{"formula": "Co2CuAl2", "sg": "I4/mmm", "case": "neutral vacancy on the copper sublattice, cell size N_atoms = 25", "xc": "DFT-r2SCAN", "near-Fermi-level density of states (DOS, window half-width ≈ 0.4 eV) [states/eV per atom]": 0.600, "spin polarisation in the vicinity of the Fermi level [%]": -52.37, "total magnetization of the cell [μ_B]": 14.36, "maximum spin magnetic moment on a single atom [μ_B]": 1.606}
{"formula": "In5Te6", "sg": "C2/m", "case": "neutral carbon interstitial, cell size N_atoms = 33", "xc": "HSEsol", "near-Fermi-level density of states (DOS, window half-width ≈ 0.4 eV) [states/eV per atom]": 0.227}
{"formula": "La2Pd3AgGe4", "sg": "C222", "xc": "rev-vdW-DF2", "near-Fermi-level density of states (DOS, window half-width ≈ 0.4 eV) [states/eV per atom]": 0.479}
{"formula": "Zr5TiZn6", "sg": "Cmmm", "case": "neutral Ti-on-Zn antisite (next to 1 Ti, 6 Zn and 7 Zr), 36-atom cell", "xc": "DFT (LDA)", "near-Fermi-level density of states (DOS, window half-width ≈ 0.4 eV) [states/eV per atom]": 0.790}
{"formula": "K2HfTaO6", "sg": "Fm-3m", "case": "neutral N interstitial, 40-atom cell", "xc": "DFT-r2SCAN", "near-Fermi-level density of states (DOS, window half-width ≈ 0.4 eV) [states/eV per atom]": 0.230}
{"formula": "Sc2Co3Ga", "sg": "R-3m", "xc": "r2SCAN+rVV10", "remark": "doubtful: a missing or small moment may come from starting with too little spin, or none", "near-Fermi-level density of states (DOS, window half-width ≈ 0.4 eV) [states/eV per atom]": 1.208}
{"formula": "Mg4Au3In", "sg": "R-3m", "case": "manganese on the magnesium site (next to 5 Au, 3 In and 6 Mg), 25% Mn-doped", "xc": "HISS", "near-Fermi-level density of states (DOS, window half-width ≈ 0.4 eV) [states/eV per atom]": 0.256, "spin polarisation in the vicinity of the Fermi level [%]": -9.24, "total magnetization of the cell [μ_B]": 4.365, "maximum spin magnetic moment on a single atom [μ_B]": 4.547}
{"formula": "HfCuAl2", "sg": "P4/mmm", "case": "vanadium on the hafnium site, site fraction 1/8", "xc": "DFT-r2SCAN", "near-Fermi-level density of states (DOS, window half-width ≈ 0.4 eV) [states/eV per atom]": 0.363}
{"formula": "ZrTaSi", "sg": "P4/nmm", "case": "neutral vacancy on the tantalum sublattice, cell size N_atoms = 24", "xc": "DFT-PBEsol", "near-Fermi-level density of states (DOS, window half-width ≈ 0.4 eV) [states/eV per atom]": 0.579}
{"formula": "Ti2Mo3Si3", "sg": "C2/c", "case": "manganese on the titanium site, site fraction 1/8", "xc": "DFT-r2SCAN", "near-Fermi-level density of states (DOS, window half-width ≈ 0.4 eV) [states/eV per atom]": 0.581, "spin polarisation in the vicinity of the Fermi level [%]": 1.07, "total magnetization of the cell [μ_B]": 2.471, "maximum spin magnetic moment on a single atom [μ_B]": 3.285}
{"formula": "Fe3Al (triiron aluminide)", "sg": "I4/mmm", "case": "germanium on the aluminum site, site fraction 1/8", "xc": "DFT-r2SCAN", "near-Fermi-level density of states (DOS, window half-width ≈ 0.4 eV) [states/eV per atom]": 0.722, "spin polarisation in the vicinity of the Fermi level [%]": -46.17, "total magnetization of the cell [μ_B]": 55.19, "maximum spin magnetic moment on a single atom [μ_B]": 2.557}
{"formula": "CuO (copper monoxide)", "sg": "P4_2/mmc", "case": "palladium on the copper site, 5% Pd-doped", "xc": "optB88-vdW", "near-Fermi-level density of states (DOS, window half-width ≈ 0.4 eV) [states/eV per atom]": 0.548}
{"formula": "RhPdCuIn", "sg": "F-43m", "case": "Ag substituting for Rh, 1 in 8", "xc": "DFT-PBEsol", "near-Fermi-level density of states (DOS, window half-width ≈ 0.4 eV) [states/eV per atom]": 0.324}
{"formula": "WPt9In2", "sg": "P4/mmm", "xc": "r2SCAN+SOC", "near-Fermi-level density of states (DOS, window half-width ≈ 0.4 eV) [states/eV per atom]": 0.481}
{"formula": "Ti2NbCo6Pt3", "sg": "Pm", "xc": "DFT-HSE06", "near-Fermi-level density of states (DOS, window half-width ≈ 0.4 eV) [states/eV per atom]": 0.446}
{"formula": "Mo8MgAl39", "sg": "C2", "xc": "DFT-PBEsol", "near-Fermi-level density of states (DOS, window half-width ≈ 0.4 eV) [states/eV per atom]": 0.210}
{"formula": "Ti2InN MAX phase", "case": "niobium on the indium site, site fraction 1/8", "xc": "MS1", "near-Fermi-level density of states (DOS, window half-width ≈ 0.4 eV) [states/eV per atom]": 0.526}
{"formula": "SrMgTiPt2", "sg": "I-4m2", "case": "Ca substituting for Mg, 1 in 5", "xc": "optB88-vdW", "near-Fermi-level density of states (DOS, window half-width ≈ 0.4 eV) [states/eV per atom]": 0.892}
{"formula": "LaPdAuAg", "sg": "R3m", "case": "neutral vacancy on the palladium sublattice, cell size N_atoms = 32", "xc": "r2SCAN-L", "near-Fermi-level density of states (DOS, window half-width ≈ 0.4 eV) [states/eV per atom]": 0.427}
{"formula": "Sr2Cu3InGe4", "sg": "P-4m2", "case": "Hg substituting for In, 1 in 4", "xc": "DFT-r2SCAN", "near-Fermi-level density of states (DOS, window half-width ≈ 0.4 eV) [states/eV per atom]": 0.317}
{"formula": "TaPt3Se8", "sg": "P-3m1", "case": "neutral Pt-on-Se antisite (site 1 of 4), 36-atom cell", "xc": "HSEsol", "near-Fermi-level density of states (DOS, window half-width ≈ 0.4 eV) [states/eV per atom]": 0.171}
{"formula": "InGaNAs", "sg": "Pmm2", "case": "neutral vacancy on the arsenic sublattice, cell size N_atoms = 32", "xc": "DFT-PBEsol", "near-Fermi-level density of states (DOS, window half-width ≈ 0.4 eV) [states/eV per atom]": 0.111}
{"formula": "BaZnAl3", "sg": "I4mm", "xc": "DFT-HSE06", "near-Fermi-level density of states (DOS, window half-width ≈ 0.4 eV) [states/eV per atom]": 0.281}
{"formula": "Sc4SnC2Se", "sg": "P-6m2", "xc": "HISS", "near-Fermi-level density of states (DOS, window half-width ≈ 0.4 eV) [states/eV per atom]": 0.169}